Computed values

Calculations on CuZn₃InS₅ (C222₁) with DFT-HSE06 yield a net spin moment of 0.00 μB per atom. With r2SCAN, against HSE06's band edges, we obtain for Li at an interstitial site in Bi₃NbO₇ (C222₁) a donor ionization energy of 0.14 eV and a min(ET − EV, EC − ET) for the deepest defect level of 0.14 eV. With DFT-r2SCAN, we obtain for the (11-20) surface of Rh3CuAl2 (P-3m1) (remark: on (11−20), O next to Al and Rh, H to Rh) a dissociative chemisorption energy of H₂O with fragments on neighbouring sites at the r²SCAN level of -1.10 eV. With r2SCAN+rVV10, we obtain for BeHfTe (P4/nmm) a density of 8.17 g/cm^3, a decomposition energy ΔEd (compound minus competing phases) of 601 meV per atom, a crystal binding energy relative to isolated atoms of 4.42 eV per atom and a total DOS at the Fermi energy of 0.58 per eV per atom. Calculations on Zn at an interstitial site in ordered Mg₀.₅Cd₀.₅GeAs₂ (I-4) with the study of a defect (r2SCAN+rVV10, against HSE06's band edges) yield a mid-gap defect formation energy in the most favourable chemical-potential limit of 2.07 eV and an interstitial formation energy at mid-gap (elemental reference) of 1.39 eV. Calculations on Pd₄Ag₄Au (I4/mmm) with DFT-r2SCAN yield a net spin moment of 0.00 μB per atom. With DFT-r2SCAN, we obtain for the (100) surface of Ga₂AlN₃ (Cmc2₁) an IP of 6.14 eV. With r2SCAN+U, we obtain for the (130) surface of MnFe₃O₅ (Cmcm) (on: anion) an E_ads(CH₃) on an anion of 0.64 eV. Calculations on ordered Mg₀.₇₅Zn₀.₂₅O (R-3m) with DFT-r2SCAN yield an ionisation energy of a hydrogen-like donor of 45.7 meV, an aB* of a hydrogen-like donor of 12.6 Å and an effective static dielectric constant seen by a point charge of 12.4. Calculations on CuHg₈As₈P₇ (Cm) with r2SCAN+rVV10 yield a net spin moment of 0.00 μB per atom. With r2SCAN+rVV10, we obtain for SrBi₂ (Cmcm) an enthalpy of formation of -0.72 eV per atom. Calculations on Y₃Mg₂Os (Cmmm) with DFT-r2SCAN yield a net spin moment of 0.00 μB per atom.